Computed values

SnSi5N8 (Pm, #6) | evGW@r²SCAN | strong-absorption onset (α = 10 μm⁻¹) 6.479 eV | reflectance (589 nm) 10.29 % | n at 589 nm 1.944 | 589 nm extinction coefficient 0.000 | n at 193 nm 2.340 | 193 nm extinction coefficient 0.141
cesium iridium sulfide Cs4IrS4 (C2/m, #12), -1.5% uniaxial strain along [100] | DFT (PBEsol) (remark: not the ground state) | largest single-site spin moment (m_max) 1.232 Bohr magnetons | E_strain 0.384 meV per atom | uniaxial stress σ (positive in tension) -0.241 GPa